First-principles data

At the DFT (r2SCAN) level, the B-Ca pair (B_Al–Ca_Al) in wurtzite AlN (charge -1, atom: B with 3 N at 1.45 to 1.57 Å, part of the defect) shows a Bader charge of B (ground state) of 2.15 e.
At the DFT (r2SCAN) level, one boron atom introduced into the amorphous W2N structure (in one cell, at the most stable site, with nearby atoms W 2.14, W 2.19, W 2.20, W 2.29, W 2.29, W 2.37, W 2.49 Å away) (remark: a most stable site has a host atom moved to another place, and a lower one may have been missed; a learned potential made the glass) shows a Bader charge of B of -1.18 e, a rough partial volume of B of 6.4 Å³ and a largest displacement of a host atom (one of N) of 3.07 Å.
According to r²SCAN on r²SCAN+rVV10 geometries, a B atom (bonded to 3 F, and to O of the surface) of intact adsorbed BF3 on aminated monoclinic HfO2(001), with 3.8 bridging NH2 and 3.8 bridging OH per nm² (coverage 0.95 per nm²) (remark: the surface is metastable, as it has a lower form) has a Bader charge of B (ground state) of 2.45 e, a Bader charge of B (with the core hole, counting its charge) of 2.31 e and an adsorbate's gain of Bader electrons with the core hole (which overstates the charge transfer) of 0.46.
According to DFT (r2SCAN), an B atom occupying an Zr site in amorphous ZrB2 (mean over sites) (remark: a learned potential made the glass) has a Bader charge of B of -0.48 e, a Bader volume of B of 11.0 Å³, a magnetic moment of B of 0 μB and a distance from B to its nearest atom of 1.70 Å.
At the DFT (r2SCAN) level, O on N's site next to Si on B's site in BN [F-43m] (charge 0) shows a Bader charge of B (one atom 1.9 Å from the defect's centre, the lower in value of 2 sorts there) of 1.05 e, a Bader charge of B (mean over 2 atoms 1.9 Å from the defect's centre, the higher in value of 2 sorts there) of 2.25 e, a Bader charge of N (one atom 2.0 Å from the defect's centre) of -2.21 e, a Bader charge of N (mean over 2 atoms 2.3 Å from the defect's centre) of -2.26 e, a Bader charge of N (mean over 4 atoms 2.6 Å from the defect's centre) of -2.19 e and a Bader charge of N (one atom 2.8 Å from the defect's centre) of -2.24 e.
At the DFT (r2SCAN) level, HfB2 [P6/mmm] (AlB2-type structure) shows a Bader charge of B (on the site beside 3 B) of -0.82 e and a Bader charge of Hf (on the site beside 12 B) of 1.63 e.
At the DFT (r2SCAN) level, the B-Li pair (B_Ge–Li_i) in diamond-cubic Ge (at the measured lattice, charge 0, atom: B with 4 Ge at 2.15 to 2.19 Å and 1 Li at 2.29 Å, part of the defect) shows a Bader charge of B (ground state) of -0.42 e.